Calculated properties

crystal & space group & system & method & remark & log₁₀ solubility of P (P/host atomic ratio) at 800 °C \\
\hline
trinickel aluminide & Pm$\bar{3}$m, No. 221 & P interstitial, PH$_3$ and H$_2$ partial pressures of 1 bar each, compound formation neglected & r2SCAN+rVV10 on rescaled r2SCAN geometries & not checked against measurements; run without spin, though r2SCAN would give the crystal moments; beyond the dilute limit, so only a formal value & -1.4 \\